## La2CoNiO6 (R-3)
HISS results
maximum local spin moment: 1.696 Bohr magnetons

## MnSnS4 (P2/m), +3% shear strain between [010] and [001]
DFT-HSE06 results
maximum local spin moment: 3.524 Bohr magnetons

## MnNiF6 (R-3)
BLYP results
maximum local spin moment: 2.677 Bohr magnetons

## BaMnSn (P4/nmm)
r2SCAN+rVV10 results
maximum local spin moment: 4.201 Bohr magnetons